Computed values

With rev-vdW-DF2, we obtain for the reaction Rh(EtCp)(CO)2* → Rh(CO)2* + (EtCp)* on Rh(111) precovered with 5.7 NH per nm² (1.57 nm² cell) (remark: DFT didn't follow the whole path) a Rh-C bond length in the transition state (breaking bond) of 2.77 Å, a magnitude of the imaginary vibrational wavenumber at the saddle point, slab kept rigid of 80 cm^-1, a net Bader charge on the adsorbate in the activated complex of -0.43 e and an E_ZPE(TS) − E_ZPE(IS) of -0.05 eV.